Computed values

LAK on r2SCAN geometries gives an O atom (bonded to 3 In and 1 Zn at 1.93 to 2.47 Å) in InGaZnO4 (amorphous, low density, 5.53 g/cm³) (quenched structure 6, no defects) (remark: such values missed their lab check; a learned potential made the glass; the sign means little, as η is near 1) a ¹⁷O quadrupolar coupling constant C_Q of 1.79 MHz.